Simulation summary

In5BiS9 (Cm) was studied in r2SCAN+D3(BJ), where its theoretical density equals 5.112 g cm⁻³, its nearest-neighbor distance averaged over all atoms equals 2.556 angstrom, its lattice parameter a equals 6.739 angstrom, its unit cell dimension b equals 11.43 angstrom, its lattice parameter c equals 9.302 angstrom and its ∠(a, c) of the conventional cell equals 103.6 degrees.
Within DFT-r2SCAN, ZrAlGe (Cmcm) is found to have a theoretical density of 5.790 g cm⁻³, a nearest-neighbor distance averaged over all atoms of 2.748 angstrom, a lattice parameter a of 3.881 angstrom, a unit cell dimension b of 14.62 angstrom, a lattice parameter c of 3.857 angstrom and an avg. NN distance at the Zr site (12 neighbors) of 2.990 angstrom.